Calculated properties

rev-vdW-DF2 run on a-SiO2 (4.1 OH/nm²), band of the N-C stretch of CH3 bonded to N (mixed with the N-C stretch of CH2 bonded to C and N; one mode per cell) at the reacting site after the step O-H* + (O)2Hf(NEtMe)2* → (O)3Hf(NEtMe)* + HNEtMe (earlier: Hf(NEtMe)4 binds at O-H and loses NEtMe as HNEtMe, then the grafted group loses NEtMe as HNEtMe to another O-H), slab model with a cell area of 1.5 nm² (remark: not checked against measurements; one small patch, and a learned potential made the glass; the product may have lower forms) finished: surface-normal component of the infrared intensity per cell = 0.1 km/mol
DFT (PBEsol) run on otherwise H-covered Si(111), band of the bend of SiH bonded to three Si (4 modes per cell) beside the reacting site before the step SiH2Cl2(g) → SiHCl2* + H* (at two neighbouring top atoms (bare Si and bare Si)), 1.2 nm² cell (remark: not checked against measurements) finished: surface-normal component of the infrared intensity per cell = 0.0 km/mol
rev-vdW-DF2 run on a-HfO2 (6.7 OH/nm²), band of the Hf-O stretch of OH bonded to Hf (2 modes per cell), slab model with a cell area of 1.2 nm² (remark: not checked against measurements; one small patch, and a learned potential made the glass) finished: surface-normal component of the infrared intensity per cell = 45 km/mol
DFT (PBEsol) run on β-Si3N4(0001) with 6.0 NH2 and 6.0 NH per nm², band of the antisymmetric N-H stretch of weakly hydrogen-bonded NH2 bonded to Si (4 modes per cell) at the reacting site before the step Ru(chd)(CO)3 → Ru(chd)(CO)2* + CO (chd = 1,3-cyclohexadiene), 1.5 nm² cell (remark: not checked against measurements; rough, from few k-points) finished: infrared intensity per cell, sum of the two in-plane polarizations = 140 km/mol
DFT (PBEsol) run on a-InGaZnO4 (6.9 OH/nm²), band of the antisymmetric deformation of SiH3 bonded to O (the lower in wavenumber of 2 such; one mode per cell) at the reacting site after the step O-H* + SiH3(NiPr2) → O-SiH3* + HNiPr2, slab model with a cell area of 1.2 nm² (remark: not checked against measurements; one small patch, and a learned potential made the glass; the product may have lower forms) finished: surface-normal component of the infrared intensity per cell = 0.0 km/mol
r2SCAN+rVV10 run on adsorbate-free Ir(111), band of the C-C stretch of CH3 bonded to C (2 modes per cell) at the reacting site after the step ZnEt* → Zn* + Et* (earlier: ZnEt2 dissociates at its bond to Et), slab model with a cell area of 1.0 nm² (remark: not checked against measurements; noisy force constants; the product may have lower forms) finished: surface-normal component of the infrared intensity per cell = 1.7 km/mol
DFT (PBEsol) run on adsorbate-free α-Al2O3(0001), band of the antisymmetric C-H stretch of CH3 bonded to N (mixed with the antisymmetric C-H stretch of CH3 bonded to Si; the higher in wavenumber of 2 such; 2 modes per cell) at the reacting site after the step SiMe2(NMe2)2 → SiMe2(NMe2)* + NMe2*, slab model with a cell area of 1.4 nm² (remark: not checked against measurements; other bonds also changed, which the equation doesn't show; the product may have lower forms; rough, from few k-points) finished: infrared intensity per cell, sum of the two in-plane polarizations = 29 km/mol